The reaction MoOF3* + H2 → MoHF3(OH)* on β-Si3N4(0001) with 6.0 OH and 6.0 NH per nm², carrying the product of O-H* + MoOF4 → O-MoOF3* + HF (supercell area 1.50 nm², p_gas = 10 Pa) was studied in transition-state theory on rev-vdW-DF2//r2SCAN+rVV10 (remark: not checked against measurements; the precursor's own reaction is doubtful; the slab has a lower form; with estimated vibrations), where its decadic logarithm of the rate coefficient in s⁻¹ for reaction out of the adsorbed state at 250 °C equals -9.6.

The etch step H2O2(g) → H2O (near the surface, with no covalent bond to it) + O (on its neighbour Si and the site's own Si), with the surface's Si-Si (the named bond) parted (the first reaction of H2O2 near the Si-Si back bond of (*Si)2Si(OH)2; once the site has reacted with 1 H2O) on H-terminated Si(100)-(2×1), one H per dimer atom (cell area 1.18 nm²) was studied in RPBE//r2SCAN+rVV10 (remark: not checked against measurements), where its adsorption energy of the reactant in the initial state, negative when bound equals -0.17 eV and its reaction energy from the separated reactants to the product equals -4.73 eV.

Within transition-state theory on ωB97M-V//r2SCAN+rVV10, the reaction O-[C3H9Si]* + Ru(EtCp)(NC4H4) → O-Ru(NC4H4)* + [C3H9Si]EtCp (Ru(EtCp)(NC4H4) = (ethylcyclopentadienyl)(pyrrolyl)ruthenium) at a full inhibitor layer of (dimethylamino)trimethylsilane (bound by SiMe3(NMe2) + H* → SiC3H9* + C2H7N; 0.7 per nm²) on methylated amorphous SiO2 (a model of SiOCH), with 2.8 Si-CH3 and 1.4 OH per nm² (1.45 nm² cell, gas at 10 Pa) (remark: not checked against measurements; a higher saddle may lie on the way; from a constrained structure, not a true saddle; one patch of a glass that a learned potential made; the slab may have a lower form; with estimated vibrations) is found to have a lg(r_net / s⁻¹) per site, competing pathways excluded, T = 150 °C of -50.2, a lg(r_net / s⁻¹) per site, competing pathways excluded, T = 250 °C of -41.1 and a lg(r_net / s⁻¹) per site, competing pathways excluded, T = 350 °C of -34.8.

Within r2SCAN, Mo at the coincidence interface of Ru(0001) with β-Si3N4(0001) (most stable site, one solute atom per 1.58 nm², matched at 25:3 surface cells, rotated by 30°, Si3N4 strained by 2.6% and 2.6%) (remark: an idealized interface, with no sites tried inside the Si3N4) is found to have a distance from the Mo solute to the nearest N atom of 2.10 Å, a distance from the Mo solute to the nearest Ru atom of 2.61 Å, a net Bader charge of the Mo solute of 1.02 e, a Hirshfeld magnetic moment on the Mo solute atom of 0.00 μ_B and a V_Vor(Mo solute) of 14.5 Å³.

Within r2SCAN, C on Al's site next to Si on Al's site in alpha-Al2O3 (R-3c) (charge 0, C3 symmetry, local vibrational mode: the only one) (remark: its lab check passed, but had no case like this) is found to have a harmonic vibrational frequency shift on substituting ¹³C for the defect's ¹²C of -28.3 cm-1.

Randomly placed Al atoms on W sites in ditungsten nitride (W2N) (I41/amd) (9% of W sites, equivalent to 6.2 per 100 total lattice sites) was studied in LDA on PBEsol geometries, where its DOS at E_F equals 0.45 states/(eV atom).

Within r2SCAN on r2SCAN+rVV10 geometries, a C atom (bonded to 2 H and 2 C; one of 2 alike) of gaseous bis(ethylcyclopentadienyl)magnesium (Mg(EtCp)2) (gas phase, single molecule) is found to have a ground-state QTAIM charge of C of 0.11 e and a net Bader charge of the core-ionized carbon atom, core-hole charge included of -1.08 e.

Within r2SCAN, diffusion of interstitial Ca in monoclinic hafnium oxide (P21/c) (path: the lowest for long-range travel within one plane, charge +2) (remark: a rival form or path lies close; it may have changed its form; not checked against measurements) is found to have a migration energy at -2% biaxial strain in the (001) plane of 2.391 eV.

Within scalar-relativistic r2SCAN, an isolated system of one neutral carbon atom and one neutral nitrogen atom (lowest-energy state found, μ > 0 for N(δ+) polarity) is found to have a dipole moment with the atoms 0.05 Å apart of 0.02 D, a dipole moment with the atoms 0.07 Å apart of 0.14 D, a dipole moment with the atoms 0.1 Å apart of 1.92 D, a dipole moment with the atoms 0.125 Å apart of 0.58 D, a dipole moment with the atoms 0.15 Å apart of 0.08 D and a dipole moment with the atoms 0.2 Å apart of -0.40 D.

F on S's site in 2H-MoS2 (P63/mmc) was studied in DD-RSH-CAM (remark: this method missed its lab check), where its (+/0) charge transition level above the VBM equals 0.49 eV and its (+/0) charge transition level below the CBM equals 0.98 eV.

BH2OC(CF3)(CHC(CF3)(O))/Ir(211) was studied in detailed balance with unit sticking on rev-vdW-DF2 (remark: this method missed its lab check on binding energies; a bond is so stretched that an adsorbate may be little more than its pieces; some starts fell apart, so it may be short-lived), where its log10 of the desorption rate constant in s⁻¹ at 200 °C equals -11.3, its log10 of the desorption rate constant in s⁻¹ at 300 °C equals -6.2 and its log10 of the desorption rate constant in s⁻¹ at 400 °C equals -2.6.

N in an interstitial position (N_i) in boron carbide (B4C) (Cm) was studied in DD-RSH-CAM (remark: a lower state may be missing; this method missed its lab check), where its (0/−) charge transition level above the VBM equals 1.30 eV and its (0/−) charge transition level below the CBM equals 2.72 eV.

Within r2SCAN with semicore states, an In atom (bonded to 6 O at 2.12 to 2.28 Å) (the higher in coupling of 2 such) in amorphous In-Ga oxide (In:Ga = 2:1) (defect-free, quenched sample 1) (remark: such values missed their lab check, which had only other elements; a learned potential made the glass) is found to have a QCC C_Q for In-115 of 150 MHz.

Within HSE06, F_O in amorphous In-Zn oxide (In:Zn = 1:5) (on a fourfold-coordinated O site with Zn neighbors at 1.95, 1.96, 1.96 and 2.01 Å in the defect-free host) (remark: a learned potential made the glass; not checked against measurements; one site in one model; includes a lasting rearrangement of the glass) is found to have a (+/−) charge transition level below the CBM of -1.35 eV.

Within LDA, the polar o-phase of ZrO2 (Pca2₁) ((101) growth plane, +3% biaxial strain) (remark: not checked against measurements) is found to have an ε_r^S (static, mean) of 29.6, a clamped out-of-plane dielectric constant of the film (static) of 27.1, a ⟨ε_∞⟩ of 5.50, an ε_a at fixed strain (static, long axis) of 22.6, a constant-strain static dielectric constant, b-axis component of 33.4 and a static dielectric constant parallel to the polarization axis c at constant strain of 32.8.

Sb on Zn's site in Zn2SnO4 (P4122) (on the 4c site with 4 O neighbours at a mean 1.99 Å) was studied in DD-RSH-CAM, where its shortest Sb–O bond length, q = +3 equals 1.86 Å, its magnitude of the Sb displacement from its lattice site for defect charge +3 equals 0.01 Å, its shortest Sb–O bond length, q = +1 equals 2.06 Å and its magnitude of the Sb displacement from its lattice site for defect charge +1 equals 0.02 Å.